ZnCrTe2 (I-42d) by DFT-r2SCAN => formation energy per atom -0.35 eV atom⁻¹
Co$_2$Ga$_3$ (P$\bar{3}$m1, no. 164) by DFT-r2SCAN (remark: the magnetic order is undecided) => net magnetic moment μ 0.26 μB per atom
Nb$_6$AuSi (Pm$\bar{3}$, no. 200) by a learned potential, on a structure that the potential relaxed and DFT didn't => mean atomic volume of the structure optimised with a machine-learned potential and not with DFT 16.91 Å3/atom, E$_f$ (MLIP energy and geometry, not DFT-relaxed) -0.230 eV atom⁻¹, energy relative to competing phases from a machine-learning potential, on a geometry optimized with the potential but not with DFT 80 meV/atom
chalcopyrite copper aluminum disulfide, bands: hse06, direction: fastest, kelvin: 300, field: 100, length: 50 by ensemble Monte Carlo (on r2SCAN's valleys corrected by HSE06) => electron drift mobility in the field direction from Monte Carlo simulation 560 cm²/(V s)